At the r²SCAN level, RbRhUS3 [Cmcm] shows an average volume per atom of 24.1 Å3/atom.